First-principles data

| formula | space group | system | theory | result |
|---|---|---|---|---|
| Sr2PbGe2 | Cmmm | neutral O interstitial, 30-atom cell | DFT-r2SCAN | largest displacement of a host atom 0.380 Å |
| Ca2Ni2Zn | Immm | neutral Ni vacancy, 40-atom cell | HISS | average DOS within approximately ±0.4 eV of the Fermi level 0.355 states/eV per atom |